Simulation summary

NbV2Au3 (P4/mmm), on the lattice of NbV2Rh3; GGA-PBEsol; phonon-limited resistivity at 300 K 17 μΩ cm